Task: estimate the PBEsol result for Co2Pd2Cu [I4mm, no. 107].
Answer: density of states within about 0.2 eV of the Fermi energy 0.854 states/eV per atom, DOS spin polarization near EF -53.91 %, maximum atom-resolved spin moment 1.790 μ_B, μ_orb of the most magnetic element 0.071 μ_B, isotropic shear modulus μ (Hill approximation) 78.55 GPa and VRH-averaged elastic modulus E 208.9 GPa

Q: What does MS1 give for In5N2Sb3 [Imm2, no. 44] (-1.6% uniaxial strain along [010])?
A: The density of states within about 0.2 eV of the Fermi energy is 0.231 states/eV per atom.